First-principles data

| Crystal | Space group | System | Functional | Remark | Result |
|---|---|---|---|---|---|
| reaction Ir(EtCp)(chd)* → Ir(cyclo[C(CHCH3)CHCHCHCH])(chd)* + H* on Ir(211) precovered with 7.7 NH per nm² | - | 1.82 nm² cell, chd: 1,3-cyclohexadiene | optB88-vdW//rev-vdW-DF2 | the same calculation in rev-vdW-DF2 missed its lab check on clean surfaces' barriers; an adsorbate's ring lies on the surface, and has nearly left its metal | activation barrier from the adsorbed reactant 1.06 eV |
| isolated Nb atom adsorbed on the bare (101̄0) facet of wurtzite ZnO | - | before reaction with the surface | r2SCAN+rVV10 | this method missed its lab check; rests on an intact structure that is metastable against reacting with the surface | binding energy against the free atom (positive if bound) 3.43 eV |
| TiSi | Pnma | tantalum dopant on a silicon site (Ta_Si), rich limits from the elemental reference phases or the onset of spontaneous vacancy formation, neglecting secondary compound phases | RPBE on r2SCAN geometries | not checked against measurements | solution energy (Ti-rich, Ta from bulk Ta) 1.80 eV; solution energy (Si-rich, Ta from bulk Ta) 3.28 eV |
| wurtzite AlN | P6₃mc | vanadium dopant on an aluminum site, charge -1, spin 3/2, about C1 symmetry, nucleus: Al with 4 N at 1.86 to 1.91 Å, 3.03 Å from the atom with the most spin | hybrid DFT (HSE06) | - | net spin on the atom (in its Voronoi cell) 0.006 electrons; net s spin on the atom (in its PAW sphere) 0.001 electrons; net p spin on the atom (in its PAW sphere) 0.001 electrons; net d spin on the atom (in its PAW sphere) 0.001 electrons |
| the 180° domain wall on (21-30) in wurtzite CuBr | - | an IDB* with a kink every 2½ cells, whose step moves those kinks, at -3% biaxial strain across the polar axis | DFT (r2SCAN) | not checked against measurements; the functionals may have ended in unlike forms of the wall; a lower form on the path isn't counted | wall energy -8.8 mJ/m² |
| a bilayer of GaSe-type GaInTe2 (Te-Ga-In-Te from the bottom) on GaSe-type GaInTe2 (Te-In-Ga-Te from the bottom) sliding from AbbA BaaB to AbbA CbbC stacking | - | sites lettered from the bottom, anions in capitals | optB86b-vdW | not checked against measurements; sensitive to the choice of valence shells | interlayer binding energy (in AbbA CbbC stacking) 18.79 meV/Å²; sliding barrier (out of AbbA CbbC stacking) 32.03 meV per unit cell; sliding barrier per area (out of AbbA CbbC stacking) 2.104 meV/Å²; sliding barrier (out of AbbA BaaB stacking) 18.52 meV per unit cell; peak interlayer shear stress (out of AbbA CbbC stacking) 433 MPa |
| anatase TiO2 | I41/amd | Y on Ti's site, net spin 2 μB at charge +1 and 1 μB at charge 0 | HISS | the same atoms are lower as another defect; the host itself traps this carrier about as well; this method missed its lab check | transition level above valence band (+1/0) 1.49 eV; transition level below conduction band (+1/0) 2.98 eV |
| gaseous GeH2Me2 | - | name: dimethylgermane | binary-encounter-Bethe (BEB) theory on G0W0 levels//ωB97X-D3(BJ) | not checked against measurements | electron energy at the peak of the ionization cross section 66 eV |
| alpha-Al2O3 | R-3c | Cr on Al's site, charge -2, spin 5/2, about C3 symmetry, nucleus: O with 3 Al at 1.78 to 1.87 Å, 2.5 Å from the atom with the most spin, mean of 3 alike | PBEsol on HSE06 geometries | - | isotropic ¹⁷O hyperfine coupling a -10.8 MHz; axial ¹⁷O hyperfine coupling b (A∥ = a + 2b) -1.16 MHz; quadrupole coupling eQVzz/h of ¹⁷O 2.80 MHz; net spin on the atom (in its Voronoi cell) 0.054 electrons |
| beta-SiC | - | yttrium dopant on a silicon site (Y_Si), 1 × 10^20 defects per cm^3, each with charge +1 and 2 unpaired electrons, no phonon scattering by free carriers | r2SCAN + T-matrix and Boltzmann transport | this method missed its lab check on dopants that give free carriers; the defect's scattering is probably a little low; leaves out scattering by the defect's spin or reorientation | mean phonon-defect scattering rate from the force-constant change alone (2 THz) 1.3 ns⁻¹; mean phonon-defect scattering rate from the force-constant change alone (3 THz) 11 ns⁻¹; mean phonon-defect scattering rate from the force-constant change alone (4 THz) 210 ns⁻¹; mean phonon-defect scattering rate from the force-constant change alone (6 THz) 250 ns⁻¹; mean phonon-defect scattering rate from the force-constant change alone (8 THz) 130 ns⁻¹; mean phonon-defect scattering rate from the force-constant change alone (12 THz) 81 ns⁻¹ |
| monoclinic ZrO2 | P21/c | Sr on Zr's site next to Ta on Zr's site, charge -2, spin 1/2, about C1 symmetry, nucleus: O with 1 Ta at 1.95 Å, 1 Zr at 1.98 Å and 1 Sr at 2.29 Å, 1.95 Å from the atom with the most spin | hybrid DFT (HSE06) | - | principal ¹⁷O hyperfine value (smallest in size) -1.36 MHz; principal ¹⁷O hyperfine value (middle in size) 2.27 MHz; principal ¹⁷O hyperfine value (largest in size) 4.92 MHz; core-polarization part of the isotropic ¹⁷O hyperfine coupling -0.74 MHz |
| interstitial N at the coincidence interface of C54 TiSi2(001) with N-terminated TiN(111) | - | most stable interstitial site, one solute atom per 1.38 nm², matched at 7:19 surface cells, rotated by 4.2°, TiN strained by -3.1% and -3.6%, with a the shortest axis and c the longest | DFT (r2SCAN) | not checked against measurements; an idealized interface, with no sites tried inside the TiN | segregation energy from an interstitial site in bulk TiSi2 (negative if bound) -1.80 eV |